Calculated properties

Compound  Symmetry  System  Method  Mean distance to the nearest neighbour [Å]  Distance between the film's outermost nuclei [Å]  Shortest distance between two atoms [Å]
orthorhombic HfWO4  Cmmm  (010)-oriented surface, 3.5 Å thick film  r²SCAN  1.989  2.434  1.951
chalcostibite-type copper antimony diselenide  -  (010)-oriented surface, 4.0 Å thick film  GGA-PBE  2.414  2.350  2.367